Simulation summary

OFR2 gives NiScP in Pnma, orthorhombic a calculated bandgap of 0.0 eV.

r2SCAN gives orthorhombic strontium stannate in Pnma, orthorhombic a calculated width of the largest electronic gap close to EF of 2.624 eV and a calculated highest occupied to lowest unoccupied eigenvalue gap of 2.624 eV. In experiments on it, the optical gap is 3.88 eV (298 K, direct allowed, undoped sample, UV-visible absorption).

PET-OMat-S (machine-learned potential) gives the neutral point defect V_Sb (4-fold site) in Rh₄ZrLa₂Sb₃ in P4̄m2, tetragonal (30-site supercell, all Δμ = 0 relative to the elemental phases) a formation energy of 3.7 eV.

N12 predicts that Se substituting for O (site 2 of 2) in Ta2VO6 in P42/mnm (1 in 24) (remark: not the ground state) has a calculated highest occupied to lowest unoccupied eigenvalue gap of 0.018 eV.

r2SCAN gives the neutral point defect V_Zn in Zn₂Ag₂Ca in I4/mmm, tetragonal (25 atoms per supercell) an average outward relaxation of the first-neighbor shell around the defect of -0.073 Å and a maximum host-atom displacement of 0.096 Å.

PBEsol predicts that a Sc₄AsTe₄(010) slab in C2/m, monoclinic (film thickness 4.0 Å) has a WF of 4.2 eV.

PBEsol predicts that the point defect Ag_Bi in Bi₂Ge₃O₉ in P6₃/m, hexagonal (on 1 of 4 sublattice sites) has a M_tot per cell of 2 Bohr magnetons and a highest spin moment of any atom of 0.622 Bohr magnetons.

HSE06 predicts that Y₂Mg₄Ca₃ in P3̄m1, trigonal has a calculated bandgap of 0.0 eV.

r2SCAN+D3(BJ)-ATM gives the neutral point defect Caᵢ in Ru₂Ca₂O₇ in Imma, orthorhombic (44 atoms per supercell) an electronic density of states near the Fermi level (within about 0.4 eV) of 0.219 states/eV per atom, a degree of spin polarisation around EF of -44.10 %, a M_tot per cell of 16 Bohr magnetons and a highest spin moment of any atom of 1.679 Bohr magnetons.

rVV10 gives the neutral point defect Sn_S (site 1 of 8) in SnTi₂ZrS₈ in P3m1, trigonal (36-site supercell, all Δμ = 0 relative to the elemental phases) a formation energy of 1.5 eV.

rVV10 predicts that a sheet of Ag2TcBr6 in R-3 (1 layer) has a formation energy from the elements of -0.5 eV atom⁻¹.

r2SCAN predicts that Zr₂Ge in P6̄2m, hexagonal has a calculated bandgap of 0.0 eV.